First-principles data

Formula & Symmetry & Case & Functional & Harmonic mean of the directional hole effective masses [m_0] \\
\hline
Hf$_{3}$SiO$_{8}$ & P2/m, no. 10 & under 10 GPa & r2SCAN & 1.969 \\